DFT results

Within r2SCAN, Rb2TiClBr5 in I4mm, tetragonal is found to have an E_onset (α = 10 μm⁻¹) of 2.175 eV, a power reflection coefficient at 589 nm of 21.75 %, a n(589 nm) of 2.714, an extinction coefficient at 589 nm of 0.282, a n(193 nm) of 1.518 and an extinction coefficient at 193 nm of 0.399. Within HSE06, Nb2Mo5W5 in P2/c, monoclinic (+0.5% biaxial strain in the (001) plane) is found to have a volume of 16.0 Å3/atom. Within SevenNet-0 (machine-learned potential), Ba4YBiO8 in Cmmm, orthorhombic is found to have a ΔE_f of -2.50 eV per atom. rock-salt TaC (+1.6% biaxial strain in the (001) plane, other dimensions held) was studied in WC, where its electronic density of states near the Fermi level (within about 0.2 eV) equals 0.323 states/eV per atom and its ⟨v_F⟩ equals 9.360 10⁵ m/s. CoNi2Pb in P4/mmm was studied in PBEsol, where its total magnetic moment per atom equals 0.29 μ_B/atom. UNi4Al in F-43m, cubic (+3% biaxial strain in the (001) plane) was studied in PBEsol, where its lowest ω_opt(Γ) (< 0 if imaginary) equals -53.42 1/cm. Rh4AgCu in Amm2 (on the lattice of Co4AgCu) was studied in PET-OMat-S (machine-learned potential), where its bulk modulus B_0 equals 426 GPa. Within HSE06, ScB3N4 in Amm2, orthorhombic (Imm2 order) (remark: doubtful: a label or description may not fit the structure that was computed) is found to have an energy relative to the P-43m ordering of -224.7 meV atom⁻¹. Within SCAN+rVV10, TiWMoCo in Imm2, orthorhombic (+1% uniaxial strain along [010]) is found to have an electronic density of states near the Fermi level (within about 0.2 eV) of 0.743 states/eV per atom, a ⟨v_F⟩ of 4.150 10⁵ m/s, a spin polarization ratio near the Fermi energy of 21.58 % and a largest atomic spin magnetic moment of 1.527 μ_B. Within r²SCAN+rVV10, Ti2S2SeTe in Cm, monoclinic is found to have an electronic density of states near the Fermi level (within about 0.2 eV) of 0.282 states/eV per atom. Within rVV10, 2H-MoTe2 is found to have a m_h* (harmonic average over directions) of 1.427 m₀. AuS2TaO7 in Cmcm, orthorhombic (on the lattice of AgS2TaO7) was studied in rev-vdW-DF2, where its theoretical E_g equals 1.36 eV. Fe2Ga3 in P-3m1, trigonal was studied in LDA, where its electronic density of states near the Fermi level (within about 0.2 eV) equals 0.889 states/eV per atom, its spin polarization ratio near the Fermi energy equals -58.75 %, its Hill shear modulus equals 63.32 GPa, its E_Hill equals 163.5 GPa, its C11 equals 214.1 GPa and its C12 equals 113.8 GPa. Cd2SiGeP3Sb in P1, triclinic was studied in SCAN (remark: doubtful: it includes the strain energy of another functional's geometry), where its ΔE_f equals -0.11 eV per atom. SrPbTeO6 in P312, trigonal was studied in MACE-MPA-0 (machine-learned potential), where its Hill shear modulus equals 37.75 GPa, its E_Hill equals 97.69 GPa, its C11 equals 179.4 GPa, its C12 equals 96.68 GPa, its C13 equals 34.68 GPa and its C33 equals 91.15 GPa. In experiments on unstrained K2TaCl6 (phase not stated), the density is 3.017 g/cm³. Within r2SCAN, K2TaCl6 in Fm-3m, cubic (-0.5% biaxial strain in the (110) plane) is found to have a volumetric mass density of 3.281 g/cm3, a mean distance to the closest neighbouring atom of 2.639 Å, a shortest K–X distance (X in the first shell) of 3.473 Å, a longest K bond length in the first coordination shell of 3.502 Å and a (110) out-of-plane strain of 0.353 %.